{"compound": "a shorted capacitor of wurtzite Al0.67Sc0.33N (0001) between Pt(111) electrodes", "system": "8 cation planes thick, ordered alloy with zigzag chains of the rarer cation, fcc Pt strained to fit the film, abrupt single-domain model, polarized from bottom to top, with one added N atom in the layer of cation plane 4 from the bottom, one per 55 Å², neutral cell, planes counted from the interface that the polarization points away from", "method": "r²SCAN+rVV10", "remark": "not checked against measurements", "cation–anion polar displacement along the film normal in cation plane 1 [Å]": 0.47, "cation–anion polar displacement along the film normal in cation plane 2 [Å]": 0.56, "cation–anion polar displacement along the film normal in cation plane 3 [Å]": 0.56, "cation–anion polar displacement along the film normal in cation plane 4 [Å]": 0.52, "cation–anion polar displacement along the film normal in cation plane 5 [Å]": 0.48, "cation–anion polar displacement along the film normal in cation plane 6 [Å]": 0.48}